Calculated properties

Compound  Space group  Theory  Calculated min. direct gap [eV]
LiHfPtTl  F-43m  DFT (PBEsol)  1.833
InBaGeH  P3m1  LAK  0.628
ordered Cd0.25Hg0.25Zn0.5Se  P3m1  DD-PBE0  0.952
Zn3Be2S4Se  I-4m2  HSE06 hybrid DFT  3.908